Relaxed structures from a DFT study of interstitial H near the interface of SiO2 on Si(001) (model 2)

They can include metastable forms and reference structures, such as a clean host or a free molecule. Learned potentials proposed many of the starting structures, and made any amorphous part.

A periodic cell (H7O84Si167, net moment 1 μB), relaxed in HSE06:
258
Lattice="12.1738 0 0 0 12.1738 0 0.0833 -0.0539 29.9199" pbc="T T T"
H 12.111 8.155 0.07
Si 9.056 6.936 0.224
Si 7.035 10.74 0.551
Si 4.118 5.251 0.685
O 7.845 7.918 0.688
Si 0.942 0.399 0.836
O 8.61 5.564 0.951
Si 10.064 3.002 1.111
O 3.906 6.8 1.086
Si 11.154 7.741 1.108
H 3.538 1.223 1.172
Si 4.925 1.752 1.246
Si 0.023 4.092 1.237
O 2.055 11.423 1.168
Si 10.921 11.632 1.281
O 3.001 9.097 1.904
Si 7.322 8.839 1.957
Si 6.166 0.045 2.226
Si 1.141 2.331 2.305
Si 8.746 4.584 2.254
Si 4.753 3.756 2.381
Si 3.557 7.651 2.433
Si 9.937 1.141 2.499
Si 12.056 6.062 2.482
Si 11.003 9.642 2.482
Si 2.527 10.559 2.47
Si 6.751 4.264 3.549
Si 5.602 8.002 3.524
Si 7.947 0.651 3.648
Si 9.042 9.181 3.633
Si 4.37 11.491 3.623
Si 2.969 2.999 3.683
Si 1.806 6.673 3.71
Si 10.283 5.45 3.84
Si 0.648 10.213 3.839
Si 11.663 1.807 3.886
Si 6.146 6.121 4.902
Si 3.695 1.159 4.976
Si 7.324 2.467 4.997
Si 4.954 9.713 5.027
Si 8.508 10.985 5.03
Si 2.406 4.834 5.051
Si 9.651 7.344 5.055
Si 0.064 12.099 5.136
Si 10.987 3.646 5.17
Si 1.237 8.423 5.178
Si 4.308 5.471 6.306
Si 1.915 0.555 6.416
Si 5.504 1.819 6.351
Si 9.126 3.019 6.433
Si 7.87 6.694 6.411
Si 11.516 7.878 6.438
Si 3.121 9.088 6.408
Si 6.719 10.354 6.412
Si 10.354 11.528 6.411
Si 0.636 4.267 6.487
Si 6.109 0.003 7.744
Si 4.907 3.651 7.708
Si 3.701 7.263 7.742
Si 9.751 1.178 7.767
Si 1.277 2.394 7.762
Si 8.517 4.862 7.765
Si 12.161 6.082 7.821
Si 7.291 8.523 7.768
Si 10.959 9.717 7.787
Si 2.506 10.916 7.776
Si 7.93 0.567 9.118
Si 11.609 1.773 9.097
Si 3.1 3.025 9.103
Si 6.706 4.239 9.125
Si 10.333 5.453 9.15
Si 1.858 6.704 9.115
Si 5.481 7.905 9.133
Si 9.119 9.114 9.118
Si 0.65 10.319 9.111
Si 4.312 11.561 9.131
Si 10.97 3.588 10.445
Si 2.485 4.861 10.436
Si 3.693 1.201 10.494
Si 7.304 2.378 10.464
Si 6.121 6.09 10.475
Si 9.731 7.312 10.476
Si 1.263 8.522 10.504
Si 4.888 9.739 10.496
Si 8.529 10.925 10.497
Si 0.045 12.133 10.483
Si 0.646 4.232 11.744
Si 9.145 2.949 11.793
Si 4.303 5.469 11.817
Si 11.556 7.942 11.811
Si 10.382 11.519 11.83
Si 1.876 0.551 11.856
Si 5.507 1.784 11.878
Si 7.926 6.723 11.853
Si 3.081 9.152 11.887
Si 6.705 10.33 11.863
Si 12.171 6.067 13.045
Si 1.264 2.427 13.111
Si 8.543 4.812 13.065
Si 9.727 1.131 13.194
Si 4.946 3.662 13.185
Si 3.746 7.302 13.178
Si 7.351 8.561 13.261
Si 11.008 9.748 13.255
Si 2.451 10.932 13.331
Si 6.046 12.104 13.262
Si 1.799 6.749 14.337
Si 11.608 1.802 14.433
Si 10.361 5.403 14.379
Si 3.1 3.006 14.464
Si 6.808 4.246 14.525
Si 7.887 0.496 14.584
Si 5.552 7.868 14.627
Si 9.194 9.201 14.644
Si 0.601 10.36 14.72
Si 4.278 11.47 14.745
Si 2.357 4.905 15.596
Si 9.648 7.166 15.728
Si 7.379 2.401 15.846
Si 10.913 3.578 15.766
Si 3.648 1.253 15.939
Si 6.677 6.184 15.862
Si 1.181 8.383 15.929
Si 12.147 0.14 15.98
Si 4.874 9.546 16.139
Si 8.508 10.971 16.139
O 8.182 6.687 16.339
Si 0.532 4.434 16.944
Si 3.695 6.012 17.083
Si 11.582 7.302 17.097
Si 10.109 0.267 17.218
Si 5.515 2 17.173
Si 9.314 2.574 17.175
H 6.014 5.902 17.163
Si 1.775 0.892 17.319
Si 3.148 8.291 17.294
Si 6.754 9.992 17.544
O 12.143 5.847 17.582
O 5.227 3.402 17.947
H 2.146 11.937 18.209
O 5.944 0.911 18.295
Si 1.428 2.964 18.5
O 11.341 8.08 18.492
O 9.122 3.333 18.642
Si 4.171 4.394 18.669
O 2.96 8.61 18.897
Si 5.999 11.645 19.015
O 2.865 3.51 19.066
O 9.934 10.161 19.146
O 8.837 7.861 19.4
Si 7.291 8.423 19.355
Si 10.498 11.656 19.378
O 6.255 7.166 19.5
Si 10.254 8.637 19.52
O 4.524 11.356 19.63
O 0.427 2.898 19.77
O 12.061 11.7 19.85
O 4.866 4.957 20.013
Si 8.892 3.202 20.243
O 7.052 11.714 20.245
O 7.882 1.981 20.527
Si 2.925 8.347 20.497
O 9.638 0.072 20.617
Si 5.367 6.369 20.612
H 7.097 9.237 20.574
O 2.322 0.019 20.806
O 4.051 7.263 20.948
O 1.436 7.917 20.945
Si 8.118 0.463 21.018
O 10.298 2.89 20.97
O 8.229 4.497 20.961
O 10.971 8.641 20.956
Si 3.651 11.269 20.981
Si 11.881 2.747 21.197
O 3.246 9.735 21.241
Si 0.745 12.106 21.174
Si 12.19 7.905 21.719
O 0.165 1.312 21.776
O 11.72 6.368 21.808
O 6.279 5.974 21.901
O 4.549 11.731 22.231
O 0.127 3.852 22.278
Si 7.324 4.785 22.288
O 0.627 10.976 22.292
H 7.954 0.311 22.465
O 6.577 3.415 22.747
Si 12.003 5.277 22.949
O 0.098 8.63 23.173
O 8.234 5.224 23.561
Si 12.214 10.203 23.562
O 1.135 5.771 23.736
Si 4.601 0.008 23.773
O 4.967 1.572 23.758
O 10.707 10.744 23.807
O 10.796 5.288 24.004
Si 6.105 2.648 24.093
O 3.151 11.91 24.433
Si 9.403 4.796 24.605
O 5.717 11.392 24.615
O 9.528 3.186 24.743
O 7.321 1.87 24.842
O 8.205 10.63 24.794
O 0.971 10.486 24.86
O 3.22 5.227 25.035
O 5.593 6.358 24.967
O 6.317 8.877 24.97
Si 9.721 11.098 25.038
O 5.468 3.751 25.072
O 9.648 0.541 25.223
Si 1.636 5.403 25.209
Si 6.721 10.389 25.359
Si 8.824 1.92 25.45
Si 4.73 5.101 25.505
Si 2.381 10.977 25.494
O 0.965 3.981 25.641
Si 6.033 7.601 25.897
O 3.301 9.712 25.902
O 9.175 5.476 26.061
O 1.261 6.623 26.207
O 10.309 10.197 26.241
O 2.903 2.446 26.556
O 7.358 7.243 26.747
Si 1.377 2.91 26.791
O 0.443 1.564 26.856
O 4.838 7.906 26.938
O 2.13 11.761 26.88
O 8.776 2.216 27.035
O 6.652 10.547 26.987
O 4.729 5.148 27.12
H 3.618 2.625 27.172
Si 8.262 6.021 27.281
Si 3.72 8.997 27.299
O 12.012 8.507 27.51
Si 1.081 7.432 27.599
Si 11.125 9.88 27.586
Si 0.898 0.231 27.69
O 7.296 4.803 27.759
O 2.415 8.294 27.939
O 12.005 11.209 27.873
O 5.42 2.907 28.097
O 1.176 3.692 28.173
Si 5.764 4.497 28.156
O 5.485 0.283 28.294
O 4.416 10.042 28.335
Si 5.825 10.861 28.371
O 9.292 0.155 28.529
O 9.132 6.575 28.536
Si 8.873 1.717 28.552
O 0.912 6.278 28.74
O 10.004 9.79 28.775
Si 5.854 1.665 29.057
O 1.28 0.725 29.186
O 7.447 1.807 29.297
Si 1.311 4.795 29.32
O 9.86 2.65 29.425
O 5.484 5.114 29.611
Si 9.399 11.092 29.606
O 2.87 4.747 29.801

A periodic cell (H7O84Si167, net moment 1 μB), relaxed in HSE06:
258
Lattice="12.1738 0 0 0 12.1738 0 0.0833 -0.0539 29.9199" pbc="T T T"
H 12.105 8.158 0.07
Si 9.052 6.94 0.228
Si 7.033 10.744 0.551
Si 4.113 5.254 0.687
O 7.84 7.922 0.69
Si 0.939 0.403 0.835
O 8.602 5.567 0.951
Si 10.059 3.006 1.111
O 3.903 6.803 1.089
Si 11.15 7.746 1.11
H 3.533 1.228 1.164
Si 4.92 1.755 1.244
Si 0.017 4.096 1.237
O 2.052 11.428 1.17
Si 10.918 11.637 1.281
O 2.996 9.102 1.905
Si 7.317 8.843 1.957
Si 6.159 0.049 2.226
Si 1.136 2.336 2.305
Si 8.74 4.588 2.254
Si 4.748 3.758 2.382
Si 3.552 7.656 2.434
Si 9.931 1.145 2.498
Si 12.051 6.066 2.481
Si 10.998 9.648 2.482
Si 2.522 10.563 2.473
Si 5.596 8.01 3.526
Si 7.939 0.658 3.647
Si 6.745 4.271 3.551
Si 9.035 9.189 3.632
Si 4.364 11.497 3.626
Si 2.963 3.004 3.683
Si 1.8 6.677 3.709
Si 10.276 5.456 3.838
Si 0.642 10.218 3.84
Si 11.656 1.812 3.885
Si 6.139 6.129 4.904
Si 3.686 1.165 4.98
Si 7.317 2.475 4.998
Si 4.948 9.72 5.03
Si 8.5 10.994 5.028
Si 2.399 4.839 5.051
Si 9.642 7.351 5.053
Si 0.056 12.104 5.136
Si 10.979 3.653 5.168
Si 1.229 8.426 5.176
Si 4.299 5.48 6.307
Si 1.903 0.563 6.42
Si 5.497 1.827 6.352
Si 9.119 3.029 6.432
Si 7.863 6.704 6.412
Si 11.505 7.886 6.435
Si 3.111 9.093 6.405
Si 6.714 10.364 6.415
Si 10.344 11.539 6.409
Si 0.626 4.274 6.485
Si 6.105 0.015 7.746
Si 4.897 3.66 7.708
Si 3.69 7.271 7.743
Si 9.746 1.19 7.767
Si 1.259 2.404 7.765
Si 8.51 4.872 7.765
Si 12.149 6.09 7.816
Si 7.285 8.533 7.771
Si 10.943 9.726 7.782
Si 2.493 10.917 7.772
Si 7.93 0.583 9.121
Si 11.592 1.79 9.111
Si 3.085 3.035 9.098
Si 6.699 4.248 9.123
Si 1.841 6.717 9.111
Si 5.473 7.915 9.131
Si 9.112 9.124 9.125
Si 0.63 10.332 9.105
Si 4.303 11.561 9.12
Si 10.326 5.464 9.152
Si 2.463 4.872 10.429
Si 3.675 1.199 10.473
Si 7.303 2.394 10.468
Si 10.947 3.607 10.464
Si 6.112 6.098 10.469
Si 9.73 7.32 10.482
Si 1.234 8.537 10.496
Si 4.885 9.749 10.495
Si 8.532 10.943 10.5
Si 0.034 12.143 10.485
Si 5.492 1.769 11.844
Si 9.118 2.987 11.83
Si 0.628 4.252 11.754
Si 4.285 5.477 11.797
Si 7.92 6.728 11.848
Si 11.546 7.951 11.834
Si 10.382 11.533 11.845
Si 1.867 0.565 11.852
Si 3.052 9.181 11.858
Si 6.71 10.341 11.863
Si 1.245 2.438 13.108
Si 4.901 3.632 13.132
Si 8.488 4.848 13.122
Si 12.136 6.069 13.078
Si 3.704 7.328 13.125
Si 9.723 1.152 13.202
Si 7.374 8.568 13.247
Si 10.999 9.757 13.283
Si 2.449 10.952 13.327
Si 6.043 12.115 13.256
Si 1.798 6.75 14.34
Si 11.602 1.825 14.445
Si 10.311 5.432 14.435
Si 3.082 3.013 14.453
Si 6.699 4.242 14.512
Si 5.524 7.928 14.523
Si 7.885 0.509 14.578
Si 9.183 9.2 14.68
Si 0.614 10.375 14.733
Si 4.281 11.487 14.745
Si 2.422 4.926 15.611
Si 7.377 2.42 15.831
Si 10.94 3.615 15.788
Si 6.022 6.065 15.838
Si 9.85 7.252 15.779
Si 3.657 1.276 15.936
Si 1.304 8.421 15.929
Si 12.155 0.163 15.991
Si 4.92 9.563 16.117
Si 8.514 10.995 16.145
Si 0.581 4.475 16.95
O 7.28 6.463 16.862
Si 3.98 5.983 16.985
Si 11.745 7.373 17.098
Si 10.112 0.289 17.226
Si 5.54 1.991 17.176
Si 9.318 2.602 17.166
Si 1.789 0.918 17.323
Si 3.263 8.255 17.271
Si 6.786 9.986 17.539
O 0.078 5.904 17.605
H 7.414 5.893 17.624
O 5.301 3.376 18
H 2.158 11.966 18.215
O 5.964 0.88 18.274
Si 1.459 2.995 18.499
O 11.433 8.158 18.476
O 9.085 3.374 18.626
Si 4.234 4.4 18.663
O 3.009 8.528 18.876
O 2.898 3.56 19.042
Si 6.011 11.626 19.011
O 9.929 10.165 19.149
O 8.895 7.834 19.331
Si 7.351 8.417 19.329
Si 10.495 11.66 19.381
O 6.308 7.166 19.53
Si 10.296 8.642 19.488
O 4.531 11.35 19.62
O 0.479 2.935 19.786
O 12.06 11.699 19.844
O 4.896 4.975 20.018
Si 8.895 3.207 20.232
O 7.051 11.712 20.254
O 7.893 1.98 20.514
Si 2.944 8.325 20.482
O 9.639 0.067 20.627
Si 5.398 6.38 20.634
H 7.209 9.231 20.557
O 2.326 0.021 20.794
O 10.316 2.889 20.92
O 1.454 7.887 20.928
O 10.988 8.628 20.936
Si 8.119 0.464 21.02
O 8.24 4.497 20.967
O 4.086 7.274 20.973
Si 3.649 11.264 20.966
Si 11.895 2.756 21.188
O 3.23 9.731 21.204
Si 0.749 12.109 21.164
Si 12.207 7.895 21.703
O 0.169 1.316 21.76
O 11.726 6.362 21.81
O 6.299 5.975 21.924
O 4.541 11.712 22.226
O 0.108 3.845 22.296
Si 7.339 4.78 22.299
O 0.633 10.985 22.288
H 7.95 0.328 22.467
O 6.59 3.408 22.747
Si 12.004 5.278 22.958
O 0.118 8.63 23.153
O 8.247 5.215 23.573
Si 12.222 10.2 23.552
O 4.98 1.56 23.744
O 1.143 5.768 23.736
Si 4.604 -0.002 23.765
O 10.713 10.732 23.804
O 10.804 5.298 24.02
Si 6.112 2.639 24.091
O 3.157 11.911 24.435
Si 9.415 4.791 24.619
O 5.722 11.382 24.606
O 9.543 3.18 24.747
O 7.329 1.866 24.841
O 8.21 10.626 24.789
O 0.978 10.481 24.852
O 3.225 5.226 25.036
O 5.601 6.35 24.965
O 6.325 8.87 24.969
Si 9.727 11.091 25.033
O 5.467 3.741 25.065
O 9.655 0.535 25.22
Si 1.642 5.402 25.21
Si 8.833 1.914 25.45
Si 6.726 10.384 25.355
Si 4.736 5.094 25.502
Si 2.385 10.976 25.492
O 0.97 3.981 25.643
Si 6.038 7.594 25.895
O 3.305 9.712 25.899
O 9.182 5.467 26.074
O 1.264 6.623 26.207
O 10.311 10.192 26.239
O 2.905 2.444 26.564
O 7.36 7.237 26.748
Si 1.378 2.91 26.794
O 0.444 1.564 26.856
O 4.84 7.901 26.932
O 2.128 11.758 26.877
O 8.78 2.211 27.034
O 6.655 10.547 26.982
O 4.736 5.144 27.117
H 3.619 2.628 27.179
Si 8.265 6.018 27.289
Si 3.723 8.994 27.296
O 12.015 8.508 27.511
Si 1.083 7.432 27.598
Si 11.125 9.879 27.586
Si 0.898 0.23 27.689
O 7.3 4.801 27.77
O 2.418 8.294 27.936
O 12.004 11.21 27.871
O 5.421 2.906 28.098
O 1.173 3.693 28.175
Si 5.766 4.496 28.16
O 5.487 0.283 28.292
O 4.42 10.038 28.331
Si 5.828 10.861 28.368
O 9.292 0.155 28.53
O 9.134 6.58 28.54
Si 8.873 1.716 28.552
O 0.911 6.28 28.74
O 10.005 9.79 28.775
Si 5.854 1.664 29.057
O 1.279 0.725 29.185
O 7.447 1.805 29.297
Si 1.307 4.797 29.321
O 9.858 2.651 29.424
O 5.479 5.117 29.612
Si 9.398 11.092 29.606
O 2.866 4.75 29.803

A periodic cell (H7O84Si167, charge -1), relaxed in HSE06:
258
Lattice="12.1738 0 0 0 12.1738 0 0.0833 -0.0539 29.9199" pbc="T T T"
H 12.101 8.154 0.07
Si 9.052 6.934 0.23
Si 7.03 10.737 0.554
Si 4.113 5.25 0.69
O 7.84 7.915 0.693
Si 0.939 0.398 0.838
O 8.606 5.559 0.951
Si 10.058 3.001 1.119
O 3.903 6.801 1.09
Si 11.149 7.741 1.113
H 3.532 1.224 1.175
Si 0.017 4.091 1.243
O 2.053 11.423 1.17
Si 4.92 1.751 1.253
Si 10.918 11.631 1.285
O 2.998 9.099 1.904
Si 7.318 8.838 1.964
Si 6.16 0.043 2.232
Si 1.138 2.331 2.309
Si 8.742 4.585 2.261
Si 4.75 3.756 2.386
Si 3.554 7.653 2.437
Si 9.933 1.14 2.504
Si 12.053 6.062 2.485
Si 10.999 9.643 2.487
Si 2.523 10.56 2.475
Si 5.597 8.007 3.531
Si 6.747 4.269 3.556
Si 9.036 9.186 3.638
Si 4.364 11.494 3.63
Si 7.941 0.655 3.652
Si 2.965 3.003 3.688
Si 1.802 6.676 3.713
Si 10.278 5.455 3.843
Si 0.644 10.216 3.843
Si 11.658 1.809 3.89
Si 6.142 6.127 4.91
Si 3.689 1.164 4.984
Si 7.321 2.472 5.002
Si 4.951 9.719 5.035
Si 8.502 10.991 5.034
Si 2.402 4.839 5.056
Si 9.645 7.349 5.059
Si 0.06 12.101 5.142
Si 10.981 3.65 5.173
Si 1.232 8.425 5.182
Si 4.303 5.479 6.312
Si 1.907 0.563 6.426
Si 5.501 1.826 6.357
Si 9.121 3.028 6.439
Si 7.865 6.703 6.419
Si 11.508 7.885 6.442
Si 3.115 9.092 6.411
Si 6.716 10.363 6.421
Si 10.347 11.537 6.415
Si 0.629 4.275 6.489
Si 4.904 3.659 7.713
Si 3.695 7.271 7.749
Si 6.11 0.015 7.754
Si 9.749 1.189 7.774
Si 1.264 2.405 7.769
Si 8.513 4.871 7.772
Si 12.152 6.089 7.823
Si 7.289 8.533 7.778
Si 10.947 9.725 7.789
Si 2.499 10.918 7.779
Si 7.933 0.584 9.131
Si 11.597 1.794 9.114
Si 3.092 3.035 9.101
Si 6.702 4.249 9.132
Si 1.847 6.717 9.116
Si 5.478 7.914 9.139
Si 9.115 9.124 9.133
Si 0.635 10.333 9.11
Si 4.309 11.56 9.13
Si 10.328 5.466 9.16
Si 2.472 4.871 10.433
Si 3.682 1.201 10.48
Si 7.309 2.397 10.48
Si 10.95 3.608 10.47
Si 6.12 6.1 10.481
Si 9.731 7.322 10.492
Si 1.241 8.537 10.5
Si 4.895 9.749 10.507
Si 8.534 10.943 10.509
Si 0.036 12.146 10.486
Si 9.122 2.999 11.843
Si 0.634 4.258 11.752
Si 4.29 5.481 11.806
Si 11.554 7.957 11.834
Si 10.387 11.536 11.848
Si 1.87 0.563 11.852
Si 5.496 1.772 11.855
Si 7.923 6.731 11.866
Si 3.061 9.174 11.866
Si 6.72 10.332 11.882
Si 1.247 2.439 13.101
Si 4.919 3.642 13.144
Si 8.517 4.862 13.146
Si 12.137 6.071 13.073
Si 3.721 7.329 13.146
Si 9.722 1.156 13.204
Si 7.399 8.57 13.278
Si 10.997 9.763 13.283
Si 2.454 10.95 13.328
Si 6.05 12.114 13.264
Si 1.795 6.761 14.335
Si 11.601 1.837 14.444
Si 3.084 3.015 14.443
Si 6.715 4.263 14.531
Si 10.324 5.508 14.459
Si 7.888 0.512 14.592
Si 5.549 7.904 14.551
Si 9.239 9.138 14.704
Si 0.619 10.373 14.728
Si 4.284 11.475 14.748
Si 2.375 4.914 15.594
Si 7.369 2.427 15.843
Si 10.91 3.635 15.764
Si 3.651 1.272 15.922
Si 5.981 6.034 15.908
Si 9.661 7.179 15.917
Si 1.27 8.415 15.941
Si 12.155 0.167 15.98
Si 4.916 9.546 16.125
Si 8.528 10.968 16.123
Si 0.54 4.482 16.94
H 7.925 6.466 16.932
Si 3.913 5.964 16.969
Si 11.662 7.368 17.054
Si 10.107 0.286 17.205
Si 5.52 1.989 17.172
Si 9.317 2.606 17.163
O 6.986 6.255 17.183
Si 1.782 0.938 17.312
Si 3.237 8.243 17.27
Si 6.795 9.97 17.535
O 0.061 5.917 17.584
O 5.237 3.345 18.02
H 2.15 11.992 18.214
O 5.944 0.863 18.255
Si 1.436 3.017 18.492
O 11.415 8.152 18.464
O 9.128 3.348 18.642
Si 4.205 4.411 18.662
O 3.01 8.497 18.888
Si 6.004 11.613 18.996
O 2.855 3.595 19.073
O 9.91 10.156 19.144
O 8.877 7.816 19.36
Si 7.348 8.434 19.358
Si 10.483 11.65 19.359
Si 10.277 8.628 19.472
O 4.523 11.332 19.613
O 6.239 7.282 19.666
O 0.436 2.922 19.768
O 12.045 11.683 19.845
O 4.886 4.994 20.006
Si 8.892 3.213 20.237
O 7.024 11.732 20.255
O 7.88 1.992 20.517
Si 2.921 8.304 20.491
H 7.289 9.318 20.543
O 9.626 0.076 20.6
Si 5.356 6.385 20.672
O 2.315 0.003 20.79
O 1.42 7.898 20.927
O 10.963 8.627 20.931
Si 8.109 0.472 21.003
O 10.297 2.9 20.969
O 8.229 4.499 20.979
O 4.01 7.226 21.036
Si 3.64 11.245 20.953
Si 11.882 2.752 21.183
O 3.223 9.714 21.206
Si 0.737 12.101 21.155
Si 12.175 7.895 21.696
O 0.165 1.312 21.754
O 11.704 6.359 21.815
O 6.251 5.937 21.96
O 4.526 11.7 22.22
O 0.126 3.842 22.286
Si 7.32 4.765 22.302
O 0.622 10.988 22.295
H 7.958 0.328 22.454
O 6.595 3.379 22.758
Si 11.995 5.268 22.949
O 0.088 8.626 23.152
Si 12.208 10.195 23.548
O 8.226 5.204 23.583
O 1.126 5.765 23.741
Si 4.59 -0.017 23.757
O 4.965 1.545 23.753
O 10.702 10.735 23.81
O 10.795 5.27 24.015
Si 6.101 2.622 24.096
O 3.145 11.895 24.433
Si 9.402 4.779 24.614
O 5.706 11.366 24.603
O 9.522 3.167 24.754
O 8.199 10.616 24.793
O 7.308 1.848 24.867
O 0.965 10.466 24.855
O 3.213 5.218 25.041
O 5.589 6.34 24.974
O 6.315 8.86 24.975
Si 9.715 11.084 25.038
O 5.452 3.729 25.066
O 9.64 0.525 25.238
Si 1.629 5.397 25.21
Si 6.714 10.375 25.354
Si 8.816 1.904 25.461
Si 4.724 5.082 25.503
Si 2.372 10.962 25.488
O 0.959 3.976 25.65
Si 6.029 7.584 25.901
O 3.295 9.699 25.902
O 9.178 5.459 26.074
O 1.257 6.618 26.211
O 10.298 10.181 26.243
O 2.9 2.442 26.562
Si 1.373 2.905 26.797
O 7.353 7.228 26.751
O 0.44 1.558 26.859
O 4.834 7.894 26.942
O 2.12 11.747 26.875
O 8.772 2.208 27.044
O 6.644 10.542 26.982
O 4.726 5.131 27.119
H 3.611 2.616 27.183
Si 8.262 6.009 27.288
Si 3.716 8.988 27.3
O 12.008 8.501 27.514
Si 1.076 7.426 27.602
Si 11.117 9.872 27.588
Si 0.893 0.221 27.689
O 7.293 4.792 27.769
O 2.411 8.287 27.942
O 11.996 11.204 27.87
O 5.418 2.898 28.105
O 1.173 3.685 28.18
Si 5.76 4.488 28.161
O 5.481 0.277 28.298
O 4.412 10.034 28.334
Si 5.822 10.855 28.371
O 9.29 0.15 28.536
O 9.128 6.571 28.541
Si 8.869 1.711 28.561
O 0.906 6.272 28.742
O 10 9.785 28.779
Si 5.85 1.657 29.066
O 1.277 0.715 29.184
O 7.443 1.798 29.305
Si 1.305 4.79 29.327
O 9.854 2.648 29.431
O 5.477 5.113 29.612
Si 9.396 11.087 29.613
O 2.865 4.749 29.805
